| compound | theory | remark | molybdenum-carbon distance in the activated complex (bond being broken) [angstrom] | transition-state C–H distance for the bond being formed [angstrom] | abs(ν_imag) at the TS, rigid slab [cm-1] | net Bader charge on the adsorbate in the activated complex [e] | zero-point energy contribution to the forward activation barrier [eV] |
|---|---|---|---|---|---|---|---|
| reaction MoO(C2H5)Cl2* + H* → MoOCl2* + C2H6* on the Mo(110) surface | rev-vdW-DF2 | the saddle is only one stage's, and another may be higher; DFT didn't follow the whole path | 2.55 | 1.45 | 953 | -1.95 | -0.01 |